First-principles data

## Ruddlesden-Popper Ba2ZrO4 (I4/mmm), Y on Zr's site
r2SCAN, against HSE06's band edges results
acceptor level above the VBM: 0.88 eV
depth of the defect's deepest level from the nearer band edge: 0.88 eV

## Fe3AlSi2 (P-3m1)
r2SCAN results
V/N: 10 A^3/atom

## Th₅Si₄ (P4₁2₁2, no. 92), (100) facet
r2SCAN results
surface energy per unit area: 1.3 J/m2

## Hf₄ZrC₄ (Cm, no. 8)
r2SCAN results
enthalpy of formation: -1.0 eV atom⁻¹

## Zr₇Ta₈ZnC₁₆ (P1̄, no. 2)
r2SCAN results
mass density: 10.21 g/cm^3
energy relative to competing phases: 82 meV per atom
energy of cohesion: 7.83 eV atom⁻¹
DOS at the Fermi level: 0.22 per eV per atom

## SrSiO3 (P-1), interstitial B
r2SCAN results
remark: with the framework broken
single-atom boron binding energy in the host: -3.70 eV

## Sc₂SeS₂ (Fddd, no. 70)
the study of doping limits (r2SCAN+rVV10, against HSE06's band edges) results
p-type pinning level E_pin − E_VBM: 0.33 eV
n-type Fermi-level limit below E_C: -0.62 eV

## Sc2Se5O13 (P-1)
r2SCAN+rVV10 results
V/N: 13 A^3/atom

## zinc-blende GaBi, (110) facet
r2SCAN results
work function φ: 4.2 eV

## Sc₃ZnO (Cmcm, no. 63)
r2SCAN results
magnetic moment per atom: 0.0 Bohr magnetons per atom

## AgTaS₃ (Cmcm, no. 63)
r2SCAN results
mass density: 6.87 g/cm^3
energy relative to competing phases: 12 meV per atom
energy of cohesion: 4.71 eV atom⁻¹
measured: AgTaS3 (phase not stated): density 6.82 g/cm³ (orthorhombic, layered)

## Sc₃Sb₂Se (Immm, no. 71), (010) facet
r2SCAN+rVV10 results
work function φ: 3.6 eV